DFT results

We ran HSE06 ΔSCF on r2SCAN+rVV10 geometries on an Al atom (in AlCl2; bonded to 2 Cl, and to 2 O of the surface) of reacted AlCl3 (split into AlCl2 (on Hf and O) and Cl (on Hf)) on bare, unpassivated (001) surface of the monoclinic polymorph of HfO2 (coverage 0.95 × 10¹⁴ cm⁻²) (remark: not checked against measurements; the surface is metastable, as it has a lower form; other products may be lower) and found that its core-level Al 2p3/2 binding-energy shift (relative to Al bonded to 3 Cl in gaseous AlCl3) is -3.23 eV.
We ran PBEsol ΔSCF on r2SCAN+rVV10 geometries on a surface Al atom (bonded to 3 N, and to O of the adsorbate; level with the adsorbate-free surface's top heavy atom; Al-N 1.87 to 1.90 Å, Al-adsorbate O 1.88 Å; one of 3 alike) beside intact adsorbed Mo(CO)6 on clean (10-10) surface of AlN (coverage 1.08 × 10¹⁴ cm⁻²) (remark: its lab check passed, but had no case like this; a bond of the surface opens) and found that its core-level Al 2p3/2 binding-energy shift (relative to the substrate's own line) is 1.26 eV.
When a surface Al atom (bonded to 5 O; 1.5 Å below the adsorbate-free surface's top heavy atom) beside intact adsorbed dicobalt hexacarbonyl tert-butylacetylene on bare α-Al2O3(0001) (coverage 0.73 per nm²) is calculated with r2SCAN ΔSCF on r2SCAN+rVV10 geometries (remark: its lab check passed, but had no case like this; a bond of the surface opens), the core-level Al 2p3/2 binding-energy shift (relative to the substrate's own line) is 0.07 eV, the initial-state part of the Al 2p3/2 shift (relative to the substrate's own line) is -0.01 eV and the final-state (screening) part of the Al 2p3/2 shift (relative to the substrate's own line) is 0.08 eV.